Simulation summary

B-doped zinc-blende GaN (4.17% of cations replaced), zero pressure, one Ga46B2N48 SQS
functional: HSE06 on r2SCAN+rVV10 geometries
remark: this method missed its lab check
calculated energy gap (counting any defect levels): 3.19 eV

surface reaction Ir(CH2CHCH2)(CO)3(ads) + O(ads) → Ir(CH2CHCH2)(CO)2(ads) + CO2(ads) on Ir(111)
functional: rev-vdW-DF2
remark: this method missed its lab check; a bond is so stretched that an adsorbate may be little more than its pieces; a ligand is bound by another atom than usual; a lower path, on which other bonds change too, may exist; only an estimate, as no saddle converged; further bonds break past the saddle
activation barrier with respect to the separately adsorbed reactants: 1.10 eV

Si2Cl6(ads) on bare monoclinic-phase HfO2(-111), adsorbed as the whole molecule, 0.76 per square nanometre
functional: ωB97M-V//r2SCAN+rVV10
remark: not checked against measurements; at best metastable, as a reacted form is lower in r2SCAN+rVV10
E_ad (negative values indicate attraction to the surface): -2.73 eV

H interstitial in amorphous In-Ga-Zn-O (In:Ga:Zn = 2:2:1), q = +1, hydroxyl, r(O–Ga) = 1.83 Å, r(O–In) = 2.16 Å, r(H···O) = 1.61 Å for the next-nearest O
functional: DFT (r2SCAN)
remark: a learned potential made the glass; this method's wavenumbers just missed their lab check
harmonic wavenumber of the O–H stretching mode: 2922 cm^-1
r(O–H): 1.004 Å
QTAIM charge of H: 0.63 e